compound  symmetry  system  theory  Seebeck coefficient with 10²⁰ electrons per cm³ at 900 K from the bands alone [μV/K]  conductivity mass with 10²⁰ electrons per cm³ at 900 K [mₑ]  complexity factor with 10²⁰ electrons per cm³ at 900 K  peak power factor with electrons at 900 K for 10 fs [μW/(cm K²)]  peak power factor with electrons at 900 K for 10 fs along the best axis [μW/(cm K²)]  ratio of the best axis's peak power factor with electrons at 900 K to the worst axis's at that doping
La3Au3Bi4  I-43d  temperature: 900, bands: hse06, doping: 20  Boltzmann transport at a constant relaxation time (r2SCAN's bands fitted to HSE06's, without spin-orbit coupling)  -238  0.33  4.9  59.7  59.7  1.0